Computed values

| crystal | space group | functional | remark | result |
|---|---|---|---|---|
| CrFe11Si4 | P4mm, #99 | DFT-r2SCAN | the magnetic order is undecided | max. atomic moment 2.80 μB; saturation magnetization 0.00 T; magnitude of the spin polarization at the Fermi level 0.00 %; energy of the lowest non-ferromagnetic order relative to the ferromagnetic state -10 meV per magnetic atom |
| Ti6Ga2N | P-3m1, #164 | DFT-r2SCAN | - | max. atomic moment 0.22 μB; saturation magnetization 0.00 T; magnitude of the spin polarization at the Fermi level 0.00 %; energy of the lowest non-ferromagnetic order relative to the ferromagnetic state -4 meV per magnetic atom |
| HfMnAs | Pnma, #62 | DFT-r2SCAN | - | max. atomic moment 2.92 μB; saturation magnetization 0.00 T; magnitude of the spin polarization at the Fermi level 0.00 %; energy of the lowest non-ferromagnetic order relative to the ferromagnetic state -15 meV per magnetic atom |
| ZrTi6Sn4 | R-3m, #166 | DFT-r2SCAN | - | max. atomic moment 0.72 μB; saturation magnetization 0.00 T; magnitude of the spin polarization at the Fermi level 0.00 %; energy of the lowest non-ferromagnetic order relative to the ferromagnetic state -5 meV per magnetic atom |
| PuAgIn | P-6m2, #187 | DFT-r2SCAN | the magnetic order is undecided | max. atomic moment 5.35 μB; saturation magnetization 0.00 T; magnitude of the spin polarization at the Fermi level 0.00 %; energy of the lowest non-ferromagnetic order relative to the ferromagnetic state -2 meV per magnetic atom |
| CuAl7Ru8O32 | P-1 | DFT-r2SCAN | the magnetic order is undecided | max. atomic moment 1.40 μB; saturation magnetization 0.00 T |
| Li2Cr3TiO8 | C2/m, #12 | DFT-HSE06 | - | max. atomic moment 2.45 μB; saturation magnetization 0.00 T; energy of the lowest non-ferromagnetic order relative to the ferromagnetic state -1 meV per magnetic atom |
| CuNiO2 | C2/m | r2SCAN+U | - | max. atomic moment 1.64 μB; saturation magnetization 0.00 T; energy of the lowest non-ferromagnetic order relative to the ferromagnetic state -110 meV per magnetic atom |
| LiCo2P5O15 | Pc, #7 | r2SCAN+U | the magnetic order is undecided | max. atomic moment 2.61 μB; saturation magnetization 0.00 T; energy of the lowest non-ferromagnetic order relative to the ferromagnetic state -1 meV per magnetic atom |
| Mg2VO4 | I4/mmm, #139 | r2SCAN+U | the magnetic order is undecided | max. atomic moment 0.75 μB; saturation magnetization 0.00 T |
| Y3Mg | P63/mmc | DFT-r2SCAN | - | max. atomic moment 0.07 μB; saturation magnetization 0.00 T; magnitude of the spin polarization at the Fermi level 0.00 %; energy of the lowest non-ferromagnetic order relative to the ferromagnetic state -4 meV per magnetic atom |
| V5Mo4Al | P4/mmm | r2SCAN+rVV10 | - | max. atomic moment 0.78 μB; saturation magnetization 0.00 T; magnitude of the spin polarization at the Fermi level 0.00 %; energy of the lowest non-ferromagnetic order relative to the ferromagnetic state -10 meV per magnetic atom |